{"compound": "MoW3O12", "space_group": "I4mm", "system": "at 6 GPa", "method": "HSE06@PBE", "calculated lowest direct band-gap energy E_dir [eV]": 2.028}